We ran r2SCAN on a freestanding 1.16-nm-thick (100)-oriented thin film of Ir (space group Fm-3m) (6-layer slab at 300 K, current in the [001] direction) (remark: not checked against measurements) and found that its ballistic-limit G/W is 25.8 G₀/nm, its area-normalized ballistic conductance is 1.73 ×10¹⁵ S/m², its area-normalized ballistic conductance relative to bulk is 0.857 and its bulk-normalized conductivity (CRTA, same τ as bulk) is 0.688.
When a freestanding (011)-oriented ZrO2 thin film 8 cation layers thick, cut from the ferroelectric orthorhombic Pca2_1 phase (polar axis: c, substitution: O → NH, number per face per cell: 1, cell area: 38 Å², face labels: by as-cut polarization) is calculated with HSE06 on r2SCAN+rVV10 geometries (remark: not checked against measurements; the film left that phase as it relaxed, and what it became depends on the search; sensitive to the arrangement of H; the k-mesh can miss a band edge), the IE (positive polar face) is 6.05 eV, the ionization energy (IE) at the face with negative polarization charge is 6.05 eV, the electron affinity of the positive polar surface is 1.36 eV, the electron affinity χ of the negatively poled surface is 1.36 eV and the theoretical band gap (counting any surface states) is 4.7 eV.